According to hybrid DFT (HSE06), the (100) surface of Ti4CO5 in C2/m (18.3 Å film) has a calculated energy band gap of 0.00 eV. According to DFT (PBEsol), Cr2B in I4/mcm has a density of electronic states g(E) within roughly 0.4 eV on either side of the Fermi level of 0.819 states/eV per atom. According to r2SCAN+D3(BJ), a 2D form of InGa5Se5S in Cm (1 layer thick) has a calculated energy band gap of 2.44 eV. According to AM05, a Ni substitutional on Mg in rock-salt magnesium selenide in Fm-3m (substituted fraction x = 1/27) has a net μ_spin per cell of 2 μB and a highest spin moment of any atom of 1.237 μB. According to DFT (PBEsol), a (11-20) thin film of SrIn2SnO6 (film thickness ~11 Å, plane indexed on the ordered lattice, S replacing the outermost O atoms) has a mean nearest-neighbor separation of 2.155 Å, a separation of the outermost nuclei along the surface normal of 11.66 Å and a substituent–host NN distance in the slab of 2.392 Å. According to hybrid DFT (HSE06), Ca2MgAu4Ga3 in P-4m2 has a density of electronic states g(E) within roughly 0.4 eV on either side of the Fermi level of 0.372 states/eV per atom. At the hybrid DFT (HSE06) level, a (11-20) thin film of RhPd (~10 Å thick, outermost Pd replaced by Pt) shows a calculated energy band gap of 0.00 eV. According to HSEsol, the (001) surface of ThPo2Br2 in C2/m (6.7 Å film) has a calculated minimum direct band gap of 1.680 eV. According to DFT (r2SCAN), Mg2PtH4 in Fmmm has a density of electronic states g(E) within roughly 0.4 eV on either side of the Fermi level of 0.086 states/eV per atom. At the PBE0 level, Ti substituting for Cu in CuMoO4-III in P-1 (1 in 4) (remark: not the ground state; doubtful: the cell isn't fully relaxed) shows a calculated largest spacing between adjacent energy levels near the Fermi level of 1.186 eV, a calculated energy gap between occupied and unoccupied states of 1.186 eV, a net μ_spin per cell of 1 μB and a highest spin moment of any atom of 0.774 μB. At the rVV10 level, Nb2Sn3S10 in C2/m shows a conduction-band effective mass of 0.63 m_0. According to hybrid DFT (HSE06), a (100) slab of AgCd2AlO4 in I-42m (7.6 Å slab) has a specific surface energy of 1.22 J/m^2. According to DFT (PBEsol), neutral antisite Zr on the Pt sublattice in Zr2PtS6 in P-3m1 (36-atom cell, μi = μi(pure element)) (remark: doubtful: it includes the strain energy of another functional's geometry) has a formation energy E_f of -2.79 eV. At the vdW-DF2 level, a neutral Ta-on-Ge antisite in Ta4AlGe in I422 (24-atom cell, from the pure elements) (remark: doubtful: it includes the strain energy of another functional's geometry) shows a formation energy E_f of 2.97 eV. According to DFT (r2SCAN), a (110) slab of ScHfRhCo in F-43m (4.5 Å slab) has a mean nearest-neighbor separation of 2.578 Å, a distance between the top and bottom atomic planes of the slab of 2.517 Å and a shortest interatomic distance d_min of 2.556 Å. According to optB88-vdW, neutral antisite Au on the Bi sublattice in Pd3AuBi2Sb6 in R-3 (48-atom simulation cell) has a density of electronic states g(E) within roughly 0.4 eV on either side of the Fermi level of 0.412 states/eV per atom.